Computed values

Formula & Symmetry & Functional & Result \\
\hline
monoclinic SrSn$_{3}$S$_{4}$ & Pm & r2SCAN+rVV10 & stiffness matrix element C$_{46}$ 9.8 GPa \\
monoclinic La$_{6}$Bi$_{3}$SbTe$_{2}$ & C2/m & r2SCAN+rVV10 & electronic DOS at the Fermi energy 0.38 per eV per atom \\
orthorhombic Ni$_{6}$Cu$_{5}$Al & Immm & r2SCAN & mean Bader atomic volume of nickel 11.9 Å3; mean Bader atomic volume of copper 11.1 Å3; mean Bader atomic volume of aluminum 5.2 Å3 \\
YbBeH4 & C2/c & r2SCAN & plasma frequency ω$_{p}$ 0.68 eV; rms electron group velocity at E$_{F}$ 1.40 ×10⁵ m/s; ρ$_{0λ}$ product 188 ×10⁻¹⁶ Ω m²; lowest Drude plasma frequency 0.57 eV; ħω_p (max) 0.86 eV; product of bulk resistivity and mean free path (ρ$_{0λ}$) along the optimal axis 136 ×10⁻¹⁶ Ω m² \\